DFT results

Q: What does ωB97M-V//r2SCAN+rVV10 give for the reaction Cl* + aniline → NHPh* + HCl on chlorinated monoclinic HfO$_{2}$($\bar{1}$11) surface with 2.3 terminal and 6.9 bridging Cl atoms per nm² (1.31 nm² surface unit cell) (remark: r2SCAN+rVV10 missed its lab check on barriers; a lower path may exist; includes the strain of a crowded layer; the saddle may be that of another motion)?
A: The activation energy E$_{a}$ referenced to the adsorbed state is 1.54 eV and the E$_{TS}$ − E(separated reactants) is 0.81 eV.